In the lab, Al2O3 (R-3c) shows a band gap of 8.8 eV (α, 300 K). According to DD-RSH-CAM, alpha-Al2O3 (space group R-3c) has a computed E$_{g}$ of 10.06 eV. At the r2SCAN+rVV10 level, the (11-1) face of AgCuGa$_{2}$Te$_{2}$Se$_{2}$ (space group C2, no. 5) shows a surface formation energy of 0.50 J m-2. At the HSE level, GeSiO$_{4}$ (space group P3$_{1}$21, no. 152) shows a computed E$_{g}$ of 6.51 eV. According to r²SCAN, InAl$_{7}$N$_{8}$ (space group Cm, no. 8) has a mean atomic volume of 11.0 Å³/atom. According to r²SCAN, Y$_{6}$Bi$_{17}$PtO$_{36}$ (space group P1, no. 1) (remark: the magnetic order is undecided) has a largest atomic magnetic moment of 0.34 μ_B, a volume magnetization μ$_{0M}$ of 0.01 T and a min(E$_{non}$-FM) − E$_{FM}$ of 0.0 meV per magnetic atom. According to r2SCAN+U, a neutral Ti vacancy (V$_{\mathrm{Ti}}$) in orthorhombic Gd$_{2}$TiO$_{5}$ (Ti-rich growth conditions) has a ΔE$_{f}$ of 13.62 eV. In the lab, CdTe (zincblende, F-43m) shows a hole mass of 0.66 m_e. According to r2SCAN+rVV10, hexagonal CdTe has an interband spacing to the next-higher band at the electron band edge of 0.79 eV, a minimum splitting between the top two valence bands near the VBM of 0.00 eV, an effective hole mass m$_{h}$* along the direction of smallest mass of 0.76 m_e, a largest principal effective mass of holes of 1.12 m_e, an abs(E$_{v}$↑ − E$_{v}$↓) of 0.00 eV and a VB1–VB2 splitting at the VBM of 0.00 eV. According to r2SCAN+rVV10, the (110) face of thortveitite-type Sc$_{2}$Si$_{2}$O$_{7}$ (remark: about 0.6 eV more on a face of like energy) has an EA (semi-local DFT) of 2.95 eV and an IE (semilocal DFT) of 7.92 eV.